## triclinic SeS3 (P1)
TASK results
computed band gap: 1.5 eV